Calculated properties

the dissociation of adsorbed (CH₃)₂NNH₂ into adsorbed N(CH₃)₂ and adsorbed NH₂ on Ru(0001) bearing 0.6 p-cymene molecules per nm² (1.59 nm² cell, cymene: p-cymene) was studied in harmonic transition-state theory on rev-vdW-DF2 (remark: this method missed its lab check on clean surfaces' barriers; any barrier to entering the layer is left out; may be too fast, as any rise to the separated fragments isn't counted), where its base-10 logarithm of the reaction probability per incident gas molecule at 300 °C, if not blocked by the layer equals 0.0.

Within rev-vdW-DF2, CF₂ on unpassivated IrO₂(110) (coverage 0.83 per nm², reacted: split into CF (on Ir and O) and F (on Ir), 1 C-F bond opened) (remark: the same calculation in r2SCAN+rVV10 missed its lab check; the thin slab distorts; other products may be lower) is found to have a reactive adsorption energy from the gas (negative if exothermic) of -4.38 eV.

A substitutional Pd impurity at the Si site (Pd_Si) in β-Si₃N₄ (charge +1, spin 1/2, about Cs symmetry, nucleus: Pd with 4 N at 1.83 to 1.98 Å, part of the defect and with the most spin) was studied in DFT-HSE06, where its atomic spin population (Voronoi partitioning) equals 0.338 electrons, its s-orbital spin population in the atom's PAW sphere equals -0.003 electrons, its integrated p spin density inside the atomic PAW sphere equals 0.041 electrons, its Nd↑ − Nd↓ in the atom's PAW sphere equals 0.270 electrons and its f-orbital spin population in the atom's PAW sphere equals 0.002 electrons.

Within r2SCAN+rVV10, the etch step (*Si)2(*SiF)SiF + Cl2(g) → (*Si)2SiClF + *SiClF (Cl2 breaking the Si-Si dimer bond) on dimerized Si(100)-(2×1) with one terminal Si-F bond per dimer atom (1.18 nm² cell) (remark: the molecule's second half may instead land elsewhere or escape) is found to have a dipole change Δμ per cell along the outward surface normal (adsorbed-product state minus starting surface) of 0.16 e Å.